DFT results

Bi2CuUS6 [R3] / r²SCAN+rVV10 / atomic volume 25 Å^3/atom
PtZnGe [F-43m] / DFT-r2SCAN / atomic volume 17 Å^3/atom
K2PoCl8 [C2/m] / r²SCAN+rVV10 / atomic volume 33 Å^3/atom
Tl4OSe [P2_1/m] / r²SCAN+rVV10 / atomic volume 29 Å^3/atom